First-principles data

| Compound | Symmetry | System | Functional | Result |
|---|---|---|---|---|
| Ti$_{4}$In$_{3}$ | No. 176 | - | DFT-r2SCAN | shear modulus 43 GPa; Young's modulus 111 GPa |
| Hf$_{4}$C$_{3}$N | No. 166 | dilute Sr impurity | DFT-r2SCAN | heat of solution of Sr 1.96 eV; heat of solution of Sr at saturation 2.42 eV; change of volume by one atom of Sr 9.9 Å³ |